compound & symmetry & system & theory & result \\
\hline
(100)-oriented Sc₂RhCuGa₄ surface & Amm2 & ScCu termination above Ga & DFT (r2SCAN) & work function 3.39 eV \\
(100)-oriented Zr₃IrS surface & Cmcm & Zr₃IrS termination above Zr₃IrS & DFT (r2SCAN) & tensile surface stress averaged over directions 1.6 N/m \\
(101̄1)-oriented CuGeAsSe surface & R3m & a half-occupied layer of Cu termination above Se & DFT (r2SCAN) & work function 5.34 eV \\
(101)-oriented SrGa₄ surface & I4/mmm & a half-occupied layer of Sr termination above Ga & DFT (r2SCAN) & surface energy 0.81 J/m² \\